First-principles data

When one additional F atom incorporated in an amorphous Al₆₀Ti₄₀ matrix (energetically preferred site at half saturation, equilibrated with an ideal F₂ gas reservoir, averaged over cells) is calculated with PBEsol on rescaled r²SCAN geometries (remark: not checked against measurements; a learned potential made the glass), the lg(p_gas/bar) at 25 °C is -108.8, the lg(p_gas/bar) at 100 °C is -85.1 and the lg(p_gas/bar) at 400 °C is -43.3.